DFT results

We ran GGA-PBEsol on the band of the bend of HfH bonded to two Cl and two O (mixed with the motion of the slab's own bonds; Si-O stretch of OH bonded to Hf and Si; one mode per cell) at the reacting site after the step O-HfCl3* + H2 → O-HfHCl2* + HCl (earlier: HfCl4 binds at O-H and loses Cl as HCl) on hydroxylated α-cristobalite SiO2(101) (single silanols, 4.9 OH/nm²) (cell area 1.6 nm²) (remark: such values missed their lab check in r2SCAN+rVV10; the product may have lower forms; less sure, as it couples to atoms that were held) and found that its ω_harm is 772 cm-1.